Calculated properties

| Compound | Space group | Functional | Modulus of rigidity [GPa] | E [GPa] | Poisson ratio (ν) | Crystal density [g cm⁻³] | B [GPa] | Elastic anisotropy index Aᵁ | experiment |
|---|---|---|---|---|---|---|---|---|---|
| K2PdO2 | Immm, orthorhombic | r2SCAN | 20.6 | 55.9 | 0.35 | 4.47 | 59.8 | 15 | density 4.436 g/cm³ (X-ray density, X-ray diffraction) |
| Zr2FeH5 | P4/ncc, tetragonal | r2SCAN | 77.4 | 196 | 0.26 | 5.97 | 137 | 0.02 | - |
| LaTiTa3O11 | C2 | r2SCAN | 70.4 | 187 | 0.33 | 7.31 | 181 | 1.1 | - |
| SrZrSi3O9 | P-6c2, hexagonal | r2SCAN | 51.5 | 134 | 0.30 | 3.52 | 110 | 0.03 | - |